First-principles data

crystal & space group & case & functional & remark & result \\
\hline
orthorhombic Br3 Cl1 V1 & Pmn2$_{1}$ & at 3 gigapascals & rVV10 & without LO-TO splitting & ω$_{max}$(Γ) 456 cm-1 \\
rhombohedral Ti$_{4}$C$_{3}$ (titanium carbide) & R3m & keeping the Mo$_{4}$C$_{3}$ lattice & BEEF-vdW & - & electronic density of states near the Fermi level (within about 0.2 eV) 0.469 states/eV per atom \\
tetragonal Ge1 Mg2 P4 Si1 & I-4 & - & GGA-PBEsol & - & atomic volume 21.3 Å^3/atom \\
BaSrZn & P4/mmm & - & PET-MAD-S 1.6 (machine-learned potential) & - & elastic stiffness c44 10.42 GPa; Poisson's ratio (Voigt–Reuss–Hill average) 0.223; polycrystalline longitudinal elastic wave velocity v$_{l}$ 2.758 km/s; polycrystalline shear wave velocity 1.646 km/s; Debye temperature from elastic constants 158.2 K \\